First-principles data

GW (G₀W₀@PBEsol) run on cassiterite (tin dioxide), +2.25% shear strain between [110] and [001] finished: theoretical minimum direct band gap = 2.676 eV; vs expt.: unstrained SnO2 (rutile, P42/mnm): band gap 3.7 eV (0 K)